Simulation summary

O out-diffusion at the N-terminated ε-TaN(10-11) surface (adsorbate density 4.8 O nm⁻² (4/cell), subsurface-to-surface path of the weakest-bound atom between its lowest-energy sites, initial depth up to 2.15 Å, remaining adsorbates on the surface) was studied in rev-vdW-DF2 (remark: not checked against measurements; metastable, as a structure with another adatom moved lies lower; the saddle leads to a state with a displaced host atom; the saddle leads to a state with another adatom moved; not the effective barrier, as the route passes a lower minimum that would trap the atom), where its transition-state energy relative to the initial state, excluding zero-point energy equals 1.73 eV.
Within r2SCAN+rVV10 on rescaled rev-vdW-DF2 geometries, diffusion of subsurface N toward the Si-terminated ZrSi$_{2}$(021) surface (axes c < a < b, 1.6 N atoms/nm², from its most stable site 2.58 to 5.16 Å deep to that up to 2.58 Å deep) (remark: not checked against measurements; not the effective barrier, as the route passes a lower minimum that would trap the atom) is found to have a transition-state energy relative to the initial state, excluding zero-point energy of 0.51 eV.
outward diffusive transport of O at the mixed Ni–Si termination of NiSi(010) (b < a < c setting, least strongly bound atom of a 5.2 nm⁻² O adlayer (3/cell), the rest staying adsorbed, lowest-energy site 2.15–4.3 Å deep → lowest-energy site ≤ 2.15 Å deep) was studied in BEEF-vdW on rescaled rev-vdW-DF2 geometries (remark: not checked against measurements; metastable, as a structure with a displaced host atom lies lower; a whole plane shifted sideways, so it may depend on the slab's size; the saddle leads to a state with a displaced host atom; not the effective barrier, as the route passes a lower minimum that would trap the atom), where its transition-state energy relative to the initial state, excluding zero-point energy equals 0.47 eV.
out-diffusion of O toward the Si-terminated hexagonal MoSi$_{2}$(10-11) surface (adsorbate density 5.6 O nm⁻² (4/cell), subsurface-to-surface path of the weakest-bound atom between its lowest-energy sites, initial depth up to 2.15 Å, remaining adsorbates on the surface) was studied in BEEF-vdW on rescaled rev-vdW-DF2 geometries (remark: not checked against measurements; the saddle leads to a state with a displaced host atom; not the effective barrier, as the route passes a lower minimum that would trap the atom), where its transition-state energy relative to the initial state, excluding zero-point energy equals 0.08 eV.